Calculated properties

## Na2BaSrB2O6 (space group Cm), -1% biaxial strain in the (100) plane
hybrid DFT (HSE06) results
volume: 12.8 Å³/atom

## BaIr2Cd5 (space group Immm)
DFT (PBEsol) results
volume: 22.3 Å³/atom